Relaxed structures from a DFT study of O on Sb's site at the Ga core of the 30° Shockley partial in GaSb (F-43m)

They can include metastable forms and reference structures, such as a clean host or a free molecule. Learned potentials proposed many of the starting structures, and made any amorphous part.

The defect in the dipole's cell (Ga288OSb287, charge -1), relaxed in r2SCAN:
576
Lattice="23.1983 -21.2788 1.0439 21.9976 21.2788 -0.9209 0 0 17.3492" pbc="T T T"
Sb 13.517 10.185 -0.387
Ga 31.074 11.058 -0.316
Sb 18.605 6.637 -0.187
Sb 26.125 6.623 -0.152
Ga 21.113 7.511 -0.151
Ga 28.612 7.512 -0.207
Sb 21.086 10.167 -0.168
Sb 28.589 10.159 -0.219
Ga 23.59 11.047 -0.162
Ga 16.038 11.068 -0.248
Sb 16.065 13.737 -0.231
Ga 26.091 14.589 -0.162
Sb 23.721 3.081 -0.067
Ga 18.677 3.982 -0.109
Ga 26.213 3.972 -0.1
Sb 23.593 13.703 -0.13
Ga 18.591 14.6 -0.144
Sb 26.12 17.244 -0.085
Sb 18.654 17.258 -0.062
Ga 21.174 18.156 -0.03
Sb 21.348 -0.454 0.082
Ga 16.465 0.449 0.072
Ga 23.837 0.428 0.061
Ga 33.332 4.232 0.128
Sb 14.022 -0.485 0.168
Ga 14.042 -3.145 0.314
Ga 29.076 -3.097 0.261
Sb 34.24 -3.86 0.433
Ga 11.611 -6.824 0.5
Ga 34.211 -6.55 0.537
Sb 11.63 -4.213 0.512
Sb 9.083 -7.589 0.638
Ga 6.609 -3.133 0.773
Ga 36.776 -3.048 0.943
Sb 6.646 -0.458 0.93
Ga 4.208 0.477 1.035
Sb 44.587 -0.457 1.167
Ga 42.109 0.444 1.226
Sb 4.549 3.118 1.272
Ga 7.107 3.984 1.348
Sb 36.931 -0.403 1.404
Sb 7.175 6.646 1.462
Ga 37.321 4.067 1.558
Sb 37.347 6.697 1.645
Ga 9.713 7.503 1.685
Sb 12.366 3.04 1.841
Sb 32.334 10.227 1.84
Ga 12.254 11.102 1.755
Sb 34.864 3.179 1.883
Sb 14.81 6.634 1.871
Ga 32.324 7.596 1.855
Sb 17.309 10.182 1.936
Sb 10.367 -0.673 2.012
Ga 14.868 3.974 1.974
Sb 22.373 6.623 2.028
Sb 29.861 6.648 1.963
Ga 17.326 7.521 1.966
Ga 24.87 7.505 2.021
Sb 24.841 10.158 2.003
Ga 27.336 11.041 1.961
Ga 19.825 11.053 1.999
Sb 19.841 13.712 2.028
Sb 27.332 13.689 1.987
Ga 22.35 14.596 2.05
Sb 32.497 -0.45 2.148
Sb 19.951 3.091 2.083
Sb 27.416 3.081 2.102
Ga 22.452 3.97 2.093
Ga 29.874 4 2.092
Sb 22.4 17.253 2.131
Ga 24.906 18.151 2.112
Sb 25.136 -0.46 2.221
Ga 27.627 0.429 2.182
Sb 20.168 -18.167 2.293
Ga 22.695 -17.272 2.291
Sb 17.617 -0.451 2.3
Ga 12.739 0.439 2.285
Ga 20.105 0.441 2.254
Sb 22.812 -14.619 2.402
Ga 25.329 -13.733 2.419
Sb 20.331 -7.528 2.45
Ga 22.834 -6.645 2.434
Sb 22.776 -3.992 2.37
Ga 17.758 -3.105 2.4
Ga 25.279 -3.112 2.375
Ga 17.844 -13.709 2.475
Sb 17.85 -11.062 2.507
Sb 25.36 -11.075 2.455
Ga 20.35 -10.18 2.46
Ga 27.878 -10.193 2.508
Sb 27.876 -7.534 2.486
Ga 15.319 -6.665 2.534
Sb 15.277 -4.013 2.488
Sb 30.353 -3.984 2.476
Ga 32.864 -3.068 2.537
Ga 12.853 -10.225 2.65
Ga 30.392 -6.643 2.573
Ga 10.339 -3.26 2.619
Sb 32.941 -11.095 2.675
Sb 12.838 -7.583 2.688
Sb 35.479 -7.496 2.738
Ga 34.798 0.644 2.684
Ga 7.826 -6.716 2.825
Sb 7.844 -4.074 2.886
Ga 38.012 -6.656 2.984
Ga 8.101 0.452 2.99
Sb 38.076 -3.998 3.074
Ga 40.618 -3.13 3.168
Sb 3.045 -0.461 3.209
Ga 0.57 0.452 3.269
Sb 40.891 -0.475 3.384
Ga 38.425 0.386 3.485
Sb 8.419 3.07 3.502
Sb 38.529 3.079 3.671
Ga 36.107 7.569 3.837
Ga 10.99 3.88 3.935
Sb 10.99 6.573 3.885
Ga 33.6 4.171 4.021
Sb 33.589 6.779 3.998
Ga 13.509 7.501 4.013
Sb 13.517 10.181 3.951
Ga 31.081 11.072 4.038
Ga 28.616 7.531 4.141
Sb 28.591 10.177 4.124
Ga 16.038 11.06 4.097
Sb 16.063 13.725 4.123
Sb 16.161 3.091 4.186
Sb 31.194 3.086 4.191
Ga 18.676 3.975 4.238
Sb 18.599 6.633 4.154
Sb 26.131 6.627 4.191
Ga 21.11 7.508 4.192
Sb 21.088 10.165 4.17
Ga 23.593 11.048 4.179
Sb 23.605 13.706 4.206
Ga 18.586 14.594 4.203
Ga 26.108 14.593 4.177
Sb 26.157 17.252 4.249
Ga 31.268 0.401 4.333
Sb 23.703 3.082 4.283
Ga 26.181 3.975 4.271
Sb 18.646 17.251 4.294
Ga 21.162 18.149 4.318
Sb 21.401 -0.454 4.408
Sb 28.802 -0.462 4.408
Ga 16.301 0.446 4.442
Ga 23.887 0.432 4.388
Sb 23.956 -18.162 4.453
Ga 19.01 -17.275 4.526
Ga 26.487 -17.268 4.485
Ga 21.515 -3.106 4.532
Sb 19.077 -14.619 4.621
Sb 26.583 -14.612 4.59
Ga 21.577 -13.726 4.585
Sb 21.596 -11.07 4.624
Ga 24.104 -10.187 4.623
Sb 24.089 -7.531 4.612
Ga 26.601 -6.656 4.641
Ga 19.081 -6.645 4.622
Sb 19.023 -3.994 4.565
Sb 26.545 -4.001 4.568
Ga 29.051 -3.108 4.611
Sb 13.802 -0.481 4.561
Ga 29.111 -13.731 4.664
Sb 29.152 -11.067 4.688
Ga 16.609 -10.181 4.69
Sb 16.587 -7.534 4.688
Ga 14.017 -3.126 4.655
Sb 14.12 -11.081 4.787
Ga 31.68 -10.182 4.82
Sb 31.699 -7.505 4.764
Ga 11.551 -6.651 4.847
Sb 34.251 -3.884 4.769
Ga 34.22 -6.569 4.872
Sb 11.528 -3.983 4.864
Sb 9.072 -7.566 4.983
Ga 6.67 -3.151 5.107
Ga 36.819 -3.09 5.244
Sb 6.914 -0.485 5.208
Ga 34.902 0.68 5.195
Ga 4.414 0.449 5.326
Sb 44.512 -0.463 5.539
Ga 42.037 0.443 5.614
Sb 4.568 3.108 5.594
Sb 37.197 -0.47 5.675
Ga 7.115 3.975 5.665
Sb 7.183 6.64 5.788
Ga 37.345 4.068 5.854
Sb 37.366 6.701 5.971
Ga 9.719 7.497 6.016
Sb 34.887 3.187 6.072
Ga 12.253 11.098 6.093
Sb 12.326 3.024 6.192
Sb 14.797 6.622 6.214
Ga 32.339 7.595 6.193
Sb 32.339 10.223 6.191
Ga 14.846 3.954 6.319
Ga 29.929 3.989 6.341
Sb 29.877 6.642 6.292
Ga 17.316 7.51 6.308
Sb 17.307 10.173 6.278
Sb 24.842 10.155 6.346
Ga 19.824 11.046 6.336
Ga 27.338 11.035 6.311
Sb 27.327 13.682 6.337
Sb 32.748 -0.385 6.425
Sb 19.962 3.092 6.428
Sb 27.456 3.086 6.433
Sb 22.379 6.623 6.369
Ga 24.878 7.503 6.364
Sb 19.847 13.704 6.364
Ga 22.355 14.594 6.384
Ga 24.919 18.156 6.437
Ga 22.463 3.971 6.454
Sb 22.414 17.251 6.462
Sb 17.653 -0.454 6.573
Sb 25.104 -0.461 6.593
Ga 20.135 0.443 6.554
Ga 27.58 0.432 6.572
Sb 20.246 -18.17 6.675
Ga 22.75 -17.268 6.652
Sb 22.823 -14.612 6.745
Sb 22.771 -3.991 6.715
Ga 17.763 -3.106 6.725
Ga 25.272 -3.112 6.72
Ga 17.858 -13.702 6.805
Ga 25.334 -13.72 6.76
Sb 17.857 -11.056 6.848
Sb 25.368 -11.063 6.794
Ga 20.355 -10.174 6.801
Ga 27.887 -10.183 6.848
Sb 20.33 -7.523 6.795
Sb 27.889 -7.521 6.823
Ga 22.832 -6.644 6.777
Sb 15.283 -4.013 6.809
Sb 30.379 -3.961 6.807
Ga 12.578 0.427 6.783
Ga 15.326 -6.662 6.861
Ga 30.408 -6.626 6.904
Ga 32.893 -3.023 6.855
Sb 32.941 -11.101 7.014
Ga 12.85 -10.217 6.957
Sb 12.843 -7.58 6.958
Sb 35.473 -7.502 7.083
Ga 10.308 -3.255 7.143
Ga 7.824 -6.736 7.189
Ga 38.003 -6.654 7.333
Sb 7.822 -4.094 7.267
Sb 38.052 -3.992 7.433
Ga 40.593 -3.123 7.515
Sb 3.106 -0.453 7.47
Ga 0.631 0.454 7.547
Ga 7.932 0.477 7.496
Sb 10.291 -0.665 7.759
Sb 40.779 -0.46 7.778
Ga 38.299 0.478 7.916
Sb 8.38 3.09 7.855
Sb 38.535 3.138 7.998
Ga 33.621 4.054 8.249
Sb 10.981 6.579 8.228
Ga 36.117 7.573 8.163
Ga 10.969 3.89 8.282
Sb 33.629 6.691 8.301
Sb 13.515 10.186 8.291
Ga 13.503 7.506 8.352
Ga 31.091 11.031 8.398
Ga 16.038 11.062 8.437
Sb 16.175 3.086 8.519
Sb 31.188 3.122 8.507
Sb 18.605 6.636 8.491
Sb 26.142 6.619 8.535
Ga 21.113 7.512 8.528
Ga 28.634 7.5 8.479
Sb 21.086 10.167 8.509
Sb 28.599 10.15 8.466
Ga 23.589 11.048 8.517
Sb 16.067 13.73 8.464
Sb 23.593 13.704 8.547
Ga 18.593 14.594 8.533
Ga 26.092 14.59 8.517
Ga 31.424 0.478 8.58
Sb 23.748 3.085 8.632
Ga 18.675 3.982 8.572
Ga 26.252 3.968 8.625
Sb 26.122 17.244 8.593
Sb 18.661 17.25 8.618
Ga 21.181 18.152 8.647
Sb 28.93 -0.446 8.704
Ga 16.465 0.448 8.748
Ga 23.849 0.432 8.75
Sb 23.993 -18.163 8.807
Ga 26.516 -17.268 8.823
Sb 14.021 -0.487 8.843
Sb 21.356 -0.448 8.762
Ga 19.033 -17.266 8.866
Sb 26.592 -14.611 8.922
Ga 21.582 -13.721 8.925
Sb 24.101 -7.524 8.949
Sb 19.012 -3.986 8.906
Sb 26.561 -3.986 8.903
Ga 21.506 -3.1 8.874
Ga 29.072 -3.098 8.941
Sb 19.082 -14.61 8.959
Ga 29.121 -13.738 8.997
Sb 21.605 -11.066 8.961
Sb 29.155 -11.071 9.026
Ga 16.599 -10.18 9.027
Ga 24.112 -10.181 8.963
Sb 16.573 -7.531 9.029
Ga 19.068 -6.639 8.964
Ga 26.613 -6.643 8.977
Ga 14.042 -3.146 8.99
Sb 14.101 -11.06 9.122
Sb 31.692 -7.502 9.103
Sb 34.229 -3.879 9.106
Ga 31.679 -10.181 9.157
Ga 11.611 -6.824 9.176
Ga 34.21 -6.564 9.212
Sb 11.629 -4.213 9.187
Sb 9.09 -7.608 9.331
Ga 6.61 -3.132 9.451
Ga 36.774 -3.052 9.594
Sb 6.647 -0.457 9.607
Ga 4.21 0.478 9.712
Sb 44.602 -0.461 9.841
Ga 42.129 0.442 9.899
Sb 4.55 3.119 9.952
Ga 7.109 3.985 10.024
Sb 36.963 -0.406 10.054
Sb 7.175 6.648 10.139
Ga 37.362 4.06 10.192
Sb 37.363 6.698 10.308
Sb 34.879 3.258 10.392
Ga 9.714 7.505 10.361
Ga 12.253 11.11 10.434
Sb 12.364 3.038 10.513
Sb 14.809 6.634 10.545
Ga 32.403 7.478 10.538
Sb 32.369 10.14 10.537
Ga 14.865 3.973 10.647
Sb 29.908 6.625 10.64
Ga 17.324 7.519 10.643
Sb 17.309 10.18 10.617
Ga 27.338 11.039 10.636
Sb 10.366 -0.673 10.687
Sb 22.377 6.623 10.703
Ga 24.875 7.506 10.696
Sb 24.842 10.158 10.679
Ga 19.824 11.054 10.675
Sb 19.84 13.712 10.707
Sb 27.334 13.688 10.663
Ga 22.349 14.597 10.726
Sb 32.539 -0.427 10.838
Sb 19.955 3.09 10.76
Sb 27.558 3.09 10.796
Ga 22.455 3.97 10.774
Ga 30.072 3.979 10.768
Sb 22.401 17.254 10.811
Ga 24.907 18.152 10.788
Sb 25.164 -0.448 10.905
Ga 20.104 0.441 10.931
Ga 27.664 0.435 10.873
Sb 20.246 -18.172 11.021
Ga 22.75 -17.268 10.995
Sb 22.784 -3.983 11.047
Sb 17.617 -0.452 10.976
Ga 12.738 0.437 10.959
Sb 22.823 -14.613 11.085
Ga 17.852 -13.701 11.141
Ga 25.338 -13.727 11.099
Sb 25.366 -11.069 11.134
Ga 20.357 -10.173 11.133
Sb 20.337 -7.521 11.126
Ga 22.839 -6.637 11.111
Ga 17.759 -3.104 11.077
Ga 25.288 -3.102 11.056
Sb 17.859 -11.055 11.18
Ga 27.883 -10.186 11.185
Sb 27.881 -7.525 11.163
Ga 15.318 -6.666 11.212
Ga 30.397 -6.633 11.246
Sb 15.278 -4.013 11.165
Sb 30.361 -3.971 11.152
Ga 32.872 -3.05 11.208
Ga 34.831 0.76 11.196
Ga 12.85 -10.22 11.325
Ga 10.339 -3.261 11.295
Sb 32.94 -11.091 11.355
Sb 12.836 -7.58 11.366
Sb 35.474 -7.484 11.423
Ga 7.829 -6.718 11.504
Sb 7.845 -4.076 11.563
Ga 38.004 -6.631 11.666
Ga 8.103 0.455 11.666
Sb 38.055 -3.961 11.76
Ga 40.613 -3.135 11.839
Sb 3.046 -0.46 11.887
Ga 0.572 0.453 11.95
Sb 40.909 -0.484 12.054
Ga 38.452 0.379 12.14
Sb 8.421 3.072 12.179
Sb 38.525 3.059 12.312
Ga 36.127 7.589 12.498
Ga 10.993 3.881 12.607
Sb 10.991 6.574 12.561
Sb 13.515 10.185 12.627
Sb 33.676 6.646 12.724
Ga 13.509 7.503 12.687
Ga 31.096 11.05 12.696
Ga 33.966 3.992 12.777
Sb 18.598 6.63 12.827
Ga 28.631 7.522 12.794
Sb 21.086 10.166 12.844
Sb 28.6 10.17 12.792
Ga 16.035 11.068 12.773
Ga 23.591 11.051 12.85
Sb 16.058 13.738 12.799
Ga 26.107 14.595 12.849
Sb 16.157 3.089 12.857
Sb 23.733 3.084 12.947
Sb 31.409 3.087 12.932
Ga 18.67 3.973 12.908
Ga 26.223 3.968 12.919
Sb 26.143 6.623 12.858
Ga 21.108 7.509 12.862
Sb 23.604 13.708 12.881
Ga 18.583 14.599 12.879
Sb 26.157 17.254 12.924
Sb 18.637 17.257 12.972
Ga 21.155 18.152 12.993
Sb 21.405 -0.452 13.082
Sb 28.864 -0.445 13.091
Ga 16.298 0.445 13.115
Ga 23.891 0.434 13.059
Ga 31.347 0.417 13.054
Sb 23.976 -18.163 13.159
Ga 19.006 -17.27 13.211
Ga 26.503 -17.264 13.176
Sb 19.026 -3.994 13.24
Sb 26.562 -3.988 13.245
Ga 21.517 -3.104 13.207
Sb 13.799 -0.482 13.235
Sb 19.068 -14.62 13.293
Sb 26.588 -14.607 13.27
Ga 21.573 -13.725 13.264
Ga 29.115 -13.725 13.343
Sb 21.594 -11.07 13.3
Ga 24.104 -10.183 13.3
Sb 24.095 -7.527 13.288
Ga 19.082 -6.645 13.298
Ga 26.608 -6.644 13.319
Ga 14.016 -3.127 13.331
Ga 29.072 -3.091 13.295
Sb 29.156 -11.059 13.366
Ga 16.614 -10.182 13.364
Sb 16.59 -7.536 13.364
Sb 31.7 -7.489 13.441
Sb 34.237 -3.852 13.449
Sb 14.126 -11.071 13.456
Ga 31.681 -10.17 13.498
Ga 11.549 -6.651 13.522
Sb 11.527 -3.983 13.54
Ga 34.215 -6.545 13.556
Sb 9.077 -7.583 13.653
Ga 35.038 1.146 13.677
Ga 6.669 -3.145 13.778
Ga 36.772 -2.996 13.91
Sb 6.913 -0.48 13.882
Ga 4.413 0.452 14.003
O 35.219 3.122 14.005
Sb 44.502 -0.458 14.217
Sb 37.149 -0.349 14.337
Ga 42.023 0.447 14.293
Sb 4.578 3.109 14.279
Ga 7.123 3.978 14.345
Ga 36.981 3.86 14.357
Sb 7.187 6.644 14.464
Sb 37.265 6.553 14.617
Ga 9.721 7.503 14.692
Ga 32.34 7.564 14.826
Ga 12.254 11.107 14.769
Sb 12.325 3.025 14.869
Sb 14.797 6.621 14.887
Sb 17.308 10.173 14.948
Sb 32.347 10.2 14.854
Ga 14.846 3.953 14.991
Ga 29.966 4.002 14.973
Sb 22.377 6.623 15.036
Sb 29.872 6.647 14.962
Ga 17.316 7.51 14.979
Ga 24.875 7.504 15.022
Sb 24.84 10.156 15.013
Ga 19.824 11.048 15.009
Ga 27.336 11.035 14.971
Sb 19.845 13.706 15.038
Sb 27.327 13.683 15.006
Sb 32.928 -0.168 15.123
Sb 19.958 3.09 15.092
Sb 27.485 3.084 15.086
Ga 22.457 3.97 15.103
Ga 22.354 14.596 15.057
Sb 22.411 17.254 15.135
Ga 24.917 18.157 15.11
Sb 17.65 -0.457 15.245
Ga 20.131 0.441 15.224
Ga 27.587 0.429 15.231
Ga 22.729 -17.264 15.339
Sb 25.108 -0.462 15.26
Sb 20.212 -18.168 15.366
Sb 22.818 -14.609 15.422
Ga 25.334 -13.713 15.437
Sb 22.769 -4 15.389
Ga 17.762 -3.109 15.399
Ga 25.272 -3.116 15.392
Ga 17.783 -13.793 15.478
Sb 17.817 -11.12 15.519
Sb 25.374 -11.053 15.469
Ga 20.322 -10.212 15.475
Ga 27.895 -10.162 15.524
Sb 20.316 -7.55 15.469
Sb 27.911 -7.493 15.498
Ga 15.325 -6.667 15.536
Ga 22.82 -6.658 15.452
Sb 15.282 -4.017 15.484
Sb 30.439 -3.888 15.483
Ga 32.961 -2.867 15.541
Ga 12.578 0.428 15.458
Ga 12.853 -10.223 15.626
Sb 12.841 -7.585 15.632
Ga 30.435 -6.572 15.583
Sb 32.943 -11.094 15.689
Sb 35.472 -7.489 15.757
Ga 7.821 -6.728 15.845
Ga 10.308 -3.255 15.818
Sb 7.82 -4.089 15.935
Ga 37.993 -6.614 15.995
Sb 38.026 -3.939 16.091
Sb 3.1 -0.452 16.144
Ga 40.577 -3.109 16.188
Ga 0.624 0.455 16.224
Ga 7.933 0.478 16.171
Sb 10.291 -0.665 16.434
Sb 40.754 -0.447 16.456
Sb 8.384 3.09 16.534
Ga 38.266 0.477 16.611
Sb 38.297 3.133 16.603
Ga 36.136 7.549 16.825
Sb 10.982 6.58 16.903
Ga 10.972 3.891 16.96
Sb 33.61 6.762 16.994
Ga 13.505 7.505 17.026
Ga 31.418 0.459 17.235
Sb 16.175 3.087 17.192
Sb 31.046 3.098 17.221
Sb 28.917 -0.446 17.372
Sb 23.985 -18.163 17.481
Ga 18.866 -17.277 17.494
Ga 26.51 -17.266 17.498
Ga 21.502 -3.107 17.544
Sb 19.045 -14.629 17.632
Sb 26.592 -14.609 17.595
Ga 21.558 -13.735 17.595
Sb 21.59 -11.078 17.634
Ga 24.101 -10.188 17.635
Sb 24.098 -7.531 17.621
Ga 19.063 -6.649 17.635
Ga 26.611 -6.646 17.649
Sb 19.008 -3.994 17.579
Sb 26.564 -3.988 17.574
Ga 29.121 -13.736 17.671
Sb 29.156 -11.067 17.699
Ga 16.593 -10.196 17.698
Sb 16.569 -7.544 17.701
Sb 14.096 -11.079 17.79
Ga 31.68 -10.174 17.83
Sb 31.697 -7.493 17.777
